First-principles data

compound & space group & functional & remark & result \\
\hline
Mn$_{2}$FeO$_{5}$ & Cmcm & r2SCAN+rVV10 & without scattering by electrons or spins; metallic, and in good metals electrons carry most of the heat; the lattice part leaves out scattering by electrons, so may be too high & r2SCAN phonon thermal conductivity in the a direction at room temperature from Boltzmann transport theory 3.84 W/m-K; phonon thermal conductivity along b at room temperature from r²SCAN Boltzmann transport calculations 3.03 W/m-K; κ$_{ph}$ ∥ c (300 K, BTE, r2SCAN) 5.21 W/m-K; isotropic average of the lattice thermal conductivity tensor at room temperature without isotopic disorder (phonon Boltzmann equation, r2SCAN meta-GGA) 4.03 W/m-K; largest eigenvalue of κ$_{lat}$ (r2SCAN, phonon BTE, T = 300 K) 5.21 W/m-K \\
Sr$_{5}$TaN$_{5}$ & Pbcm & DFT-HSE06 & - & computed E$_{g}$^dir 2.11 eV \\